Computed values

- gas-phase dissociative ionization e⁻ + SiHMe(OEt)2 → SiMe(OEt)2 + H⁺ + 2 e⁻: CCSD(T)//ωB97X-D3(BJ) (remark: not checked against measurements) minimum energy thermochemically required for the reaction at 0 K 17.68 eV
- gas-phase dissociative ionization e⁻ + HfCl3(NMe2) → HfCl3 + NMe2⁺ + 2 e⁻: r2SCAN-D4//ωB97X-D3(BJ) (remark: not checked against measurements; a ground state's spin is unsure; the ion is taken intact, though it has a lower isomer) minimum energy thermochemically required for the reaction at 0 K 12.63 eV
- electron-impact fragmentation of WCl$_4$(OH) gas into the cation WCl$_3$(OH)⁺ and the atomic anion Cl⁻: ωB97M-V//ωB97X-D3(BJ) (remark: not checked against measurements) minimum energy thermochemically required for the reaction at 0 K 7.28 eV
- gas-phase dissociative ionization e⁻ + AlMe2(dmae) → AlMe(dmae)⁺ + CH3 + 2 e⁻, dmae: 2-dimethylaminoethoxo: B2GP-PLYP-D3(BJ)//ωB97X-D3(BJ) (remark: not checked against measurements) minimum energy thermochemically required for the reaction at 0 K 8.45 eV